Simulation summary

Bi2IBr (space group No. 12) by r2SCAN+rVV10 → electron DOS mass 0.31 m_0, lightest principal electron mass 0.12 m_0, maximum directional electron effective mass 1.58 m_0, energy separation to the next conduction band at the CBM 0.77 eV, hole DOS mass 1.14 m_0, hole effective mass in the lightest direction 0.36 m_0
SrMg2N2 (space group No. 194) by r2SCAN+rVV10 → electron DOS mass 0.23 m_0, lightest principal electron mass 0.20 m_0, maximum directional electron effective mass 0.27 m_0, energy separation to the next conduction band at the CBM 1.73 eV, hole DOS mass 1.54 m_0, hole effective mass in the lightest direction 0.31 m_0
CsMnSb (space group No. 129) by r2SCAN+rVV10 → electron DOS mass 0.53 m_0, lightest principal electron mass 0.38 m_0, maximum directional electron effective mass 1.15 m_0, energy separation to the next conduction band at the CBM 0.28 eV, hole DOS mass 2.45 m_0, hole effective mass in the lightest direction 0.57 m_0
ScTeBr (space group Pmmn) by r2SCAN → electron DOS mass 2.02 m_0, lightest principal electron mass 0.83 m_0, maximum directional electron effective mass 2.14 m_0, energy separation to the next conduction band at the CBM 0.00 eV, hole DOS mass 0.91 m_0, hole effective mass in the lightest direction 0.19 m_0
As5Te7I (space group No. 8) by r2SCAN+D4 → electron DOS mass 0.48 m_0, smallest vertical gap to the next band up among states near the conduction band edge 0.06 eV, lightest principal electron mass 0.12 m_0, maximum directional electron effective mass 0.78 m_0, energy separation to the next conduction band at the CBM 0.55 eV, hole DOS mass 1.41 m_0
Cs2NaBiBr6 (space group Fm-3m) by r2SCAN+rVV10 → electron DOS mass 1.22 m_0, lightest principal electron mass 0.47 m_0, maximum directional electron effective mass 0.47 m_0, energy separation to the next conduction band at the CBM 1.19 eV, hole DOS mass 7.51 m_0, hole effective mass in the lightest direction 2.35 m_0
half-Heusler LiMgSb by r2SCAN → electron DOS mass 0.67 m_0, lightest principal electron mass 0.31 m_0, maximum directional electron effective mass 0.31 m_0, energy separation to the next conduction band at the CBM 0.98 eV, hole DOS mass 1.84 m_0, hole effective mass in the lightest direction 0.48 m_0
InBr (space group No. 63) by r2SCAN → electron DOS mass 0.41 m_0, lightest principal electron mass 0.16 m_0, maximum directional electron effective mass 0.39 m_0, energy separation to the next conduction band at the CBM 1.35 eV, hole DOS mass 0.60 m_0, hole effective mass in the lightest direction 0.16 m_0
KMnAs (space group No. 129) by r2SCAN+rVV10 → electron DOS mass 3.53 m_0, lightest principal electron mass 1.30 m_0, maximum directional electron effective mass 1.44 m_0, energy separation to the next conduction band at the CBM 0.28 eV, hole DOS mass 2.83 m_0, hole effective mass in the lightest direction 0.49 m_0
FeRuP8 (space group No. 5) by r2SCAN → electron DOS mass 1.788 m_0, lightest principal electron mass 0.25 m_0, maximum directional electron effective mass 2.20 m_0, energy separation to the next conduction band at the CBM 1.00 eV, hole DOS mass 0.596 m_0, hole effective mass in the lightest direction 0.409 m_0
RhBr3 (space group No. 12) by r2SCAN+rVV10 → electron DOS mass 2.35 m_0, lightest principal electron mass 0.78 m_0, maximum directional electron effective mass 3.11 m_0, energy separation to the next conduction band at the CBM 0.26 eV, hole DOS mass 2.26 m_0, hole effective mass in the lightest direction 1.45 m_0
perovskite BaZrS3 (space group No. 62) by r2SCAN+rVV10 → electron DOS mass 0.52 m_0, lightest principal electron mass 0.26 m_0, maximum directional electron effective mass 0.58 m_0, energy separation to the next conduction band at the CBM 0.07 eV, hole DOS mass 3.42 m_0, hole effective mass in the lightest direction 1.52 m_0
CdP4 (space group P21/c) by r2SCAN → electron DOS mass 0.89 m_0, lightest principal electron mass 0.35 m_0, maximum directional electron effective mass 0.77 m_0, energy separation to the next conduction band at the CBM 0.72 eV, hole DOS mass 0.30 m_0, hole effective mass in the lightest direction 0.15 m_0
Sr2SnGeO6 (space group No. 87) by r2SCAN → electron DOS mass 0.29 m_0, lightest principal electron mass 0.27 m_0, maximum directional electron effective mass 0.31 m_0, energy separation to the next conduction band at the CBM 4.13 eV, hole DOS mass 6.46 m_0, hole effective mass in the lightest direction 1.00 m_0
Li3H(OH)2 (space group No. 11) by r2SCAN+D4 → electron DOS mass 0.84 m_0, smallest vertical gap to the next band up among states near the conduction band edge 1.24 eV, lightest principal electron mass 0.64 m_0, maximum directional electron effective mass 1.03 m_0, energy separation to the next conduction band at the CBM 1.67 eV, hole DOS mass 8.32 m_0
RbAgTe (space group No. 129) by r2SCAN+rVV10 → electron DOS mass 0.18 m_0, lightest principal electron mass 0.18 m_0, maximum directional electron effective mass 0.19 m_0, energy separation to the next conduction band at the CBM 0.47 eV, hole DOS mass 3.26 m_0, hole effective mass in the lightest direction 0.48 m_0